At the r2SCAN+rVV10 level, Sr2Pt3AuBi4 (P-4m2) shows a spectral extent of optical hyperbolicity of 0.00 eV and an average imaginary part of the interband relative permittivity (800–2500 nm) of 33.
According to r2SCAN meta-GGA, Mg₁₄GaSb (P-6m2, no. 187) has a spectral extent of optical hyperbolicity of 0.00 eV and an average imaginary part of the interband relative permittivity (800–2500 nm) of 83.
At the r2SCAN meta-GGA level, Sr₂AgIn₃ (Cm, no. 8) shows a spectral extent of optical hyperbolicity of 0.00 eV and an average imaginary part of the interband relative permittivity (800–2500 nm) of 28.
At the r2SCAN meta-GGA level, Mg3Pd2Ga9 (Immm) shows a spectral extent of optical hyperbolicity of 0.00 eV and an average imaginary part of the interband relative permittivity (800–2500 nm) of 45.
According to r2SCAN meta-GGA, CaPt5Ge2 (Immm) has a spectral extent of optical hyperbolicity of 0.00 eV and an average imaginary part of the interband relative permittivity (800–2500 nm) of 36.
According to r2SCAN meta-GGA, La₂PtSn (Amm2, no. 38) has a spectral extent of optical hyperbolicity of 0.07 eV and an average imaginary part of the interband relative permittivity (800–2500 nm) of 28.
According to r2SCAN meta-GGA, Ba₂CuZn₆Al (R-3m, no. 166) has a spectral extent of optical hyperbolicity of 0.00 eV and an average imaginary part of the interband relative permittivity (800–2500 nm) of 44.
At the r2SCAN meta-GGA level, AgZnGa₂ (Pmna, no. 53) shows a spectral extent of optical hyperbolicity of 0.00 eV and an average imaginary part of the interband relative permittivity (800–2500 nm) of 51.
At the r2SCAN+rVV10 level, CaIn₆Bi₂ (C2/m, no. 12) shows a spectral extent of optical hyperbolicity of 0.00 eV and an average imaginary part of the interband relative permittivity (800–2500 nm) of 69.
According to r2SCAN meta-GGA, titanium (P6₃/mmc, no. 194) has a spectral extent of optical hyperbolicity of 0.00 eV and an average imaginary part of the interband relative permittivity (800–2500 nm) of 43.
At the r2SCAN meta-GGA level, AgZn₄Ga₃ (C2/m, no. 12) shows a spectral extent of optical hyperbolicity of 0.00 eV and an average imaginary part of the interband relative permittivity (800–2500 nm) of 61.
According to r2SCAN meta-GGA, MgFe₄Al₈ (I4/mmm, no. 139) has a spectral extent of optical hyperbolicity of 0.00 eV and an average imaginary part of the interband relative permittivity (800–2500 nm) of 34.
At the r2SCAN meta-GGA level, PtAu₂Zn₄ (Cmmm, no. 65) shows a spectral extent of optical hyperbolicity of 0.00 eV and an average imaginary part of the interband relative permittivity (800–2500 nm) of 44.
According to r2SCAN meta-GGA, V3W4Mo (P4/mmm) has a spectral extent of optical hyperbolicity of 0.00 eV and an average imaginary part of the interband relative permittivity (800–2500 nm) of 32.
According to r2SCAN meta-GGA, CaMgCd4 (C2/m) has a spectral extent of optical hyperbolicity of 0.00 eV and an average imaginary part of the interband relative permittivity (800–2500 nm) of 33.
According to r2SCAN meta-GGA, LaPdSn₅ (P4/mmm, no. 123) has a spectral extent of optical hyperbolicity of 0.00 eV and an average imaginary part of the interband relative permittivity (800–2500 nm) of 65.